DFT results

With PBEsol on HSE06 geometries, we obtain for a manganese substitutional on silicon (Mn_{Si}) in zinc blende Si0.5Ge0.5 (an ordered alloy, charge -1, spin 2, about Cs symmetry, nucleus: Mn with 4 Ge at 2.46 to 2.52 Å, part of the defect and with the most spin) (remark: transition-metal guests' couplings missed their lab check; may be spin-contaminated; the orbital term is left out, and may be large) a ⁵⁵Mn Fermi contact parameter of -33.1 MHz and a uniaxial hyperfine parameter b of manganese-55 (defined by A∥ = a + 2b) of -7.54 MHz.
With HSE06, we obtain for Mn on Ga's site next to P on N's site in wurtzite GaN (P63mc) (charge 0, spin 2, about C3v symmetry, nucleus: Mn with 3 N at 1.99 Å and 1 P at 2.24 Å, part of the defect and with the most spin) (remark: transition-metal guests' couplings missed their lab check; the orbital term is left out, and may be large) a ⁵⁵Mn Fermi contact parameter of -85.5 MHz and a uniaxial hyperfine parameter b of manganese-55 (defined by A∥ = a + 2b) of -26.9 MHz.
With PBEsol on HSE06 geometries, we obtain for a manganese substitutional on germanium (Mn_{Ge}) in argutite (GeO2) (charge 0, spin 3/2, about D2h symmetry, nucleus: Mn with 6 O at 1.88 to 1.91 Å, part of the defect and with the most spin) (remark: transition-metal guests' couplings missed their lab check; the orbital term is left out, and may be large) a ⁵⁵Mn Fermi contact parameter of -115 MHz and a uniaxial hyperfine parameter b of manganese-55 (defined by A∥ = a + 2b) of 5.95 MHz.
Calculations on a manganese substitutional on zirconium (Mn_{Zr}) in m-ZrO2 (charge +2, spin 1/2, about C1 symmetry, nucleus: Mn with 6 O at 1.84 to 2.00 Å, part of the defect and with the most spin) with HSE06 (remark: transition-metal guests' couplings missed their lab check; the ground state is unsure; may be spin-contaminated; the orbital term is left out, and may be large) yield a ⁵⁵Mn Fermi contact parameter of -336 MHz and a uniaxial hyperfine parameter b of manganese-55 (defined by A∥ = a + 2b) of 16.7 MHz.